Computed values

CGe₃Si₂ (space group P3m1), neutral Si on the Ge site (Si(Ge)) (next to 1 C), 54-atom host supercell by GFN1-xTB (tight binding) → D(E) averaged from about 0.4 eV below to about 0.4 eV above EF 0.136 states/eV per atom